Computed values

RPBE//rev-vdW-DF2 predicts that the elementary step RhCl(PF3)2* → RhCl(PF3)* + PF3* on Rh(111) at an B precoverage of 23.5 nm⁻² (A = 1.57 nm²) (remark: the layer has a lower arrangement that the search missed; the barrier may be far too high, as the path may not begin at the reactant's lowest pose; the surface itself rearranges; the search may have missed a lower arrangement of the layer; the clean surface's value is doubtful) has a transition-state destabilization relative to the clean surface, both energies referenced to the gas (positive = less stable) of -0.21 eV.
RPBE//rev-vdW-DF2 predicts that the reaction HCOOH* → HCO* + OH* on Mo(110) precovered with 1.1 PhMe per nm² (surface cell area 1.75 nm²) (remark: the clean surface's cell may differ in width) has a transition-state destabilization relative to the clean surface, both energies referenced to the gas (positive = less stable) of 0.19 eV.
optB88-vdW//rev-vdW-DF2 gives the reaction Ir(hfac)(CO)2* → Ir(CF3C(O)CC(CF3)O)(CO)2* + H* on Ir(211) precovered with 2.2 Si per nm² (1.82 nm² cell, hfac: hexafluoroacetylacetonate) (remark: the same calculation in rev-vdW-DF2 missed its lab check on clean surfaces' barriers; it binds differently on the clean surface) a transition-state destabilization relative to the clean surface, both energies referenced to the gas (positive = less stable) of -0.02 eV.
RPBE//rev-vdW-DF2 gives the reaction Ru(cymene)(chd)* → Ru(cyclo[C(CH(CH2)(CH3))CHCHC(CH3)CHCH])(chd)* + H* on Ru(10-15) precovered with 5.9 O per nm² (1.69 nm² cell, chd: 1,3-cyclohexadiene, cymene: p-cymene) (remark: the layer rearranges into a higher form than its reference, and a lower one may exist; the search may have missed a lower arrangement of the layer; the clean surface was searched harder than the layer) a transition-state destabilization relative to the clean surface, both energies referenced to the gas (positive = less stable) of 2.65 eV.